First-principles data

When thermal ALD of Ru on Ru(0001) using Ru(tmm)(CO)3 and N2O (doses: 10 Pa for 2 s then 100 Pa for 10 s, with 5 s purges, tmm: trimethylenemethane) is calculated with a mean-field microkinetic model on rev-vdW-DF2 (worse than guessing on published processes) (remark: this model missed its lab check; the model has no sink for the precursor's carbon, so any that stays limits growth; self-limited growth), the net number of Ru atoms deposited per unit area per cycle at 300 °C is 4.0 atoms/nm².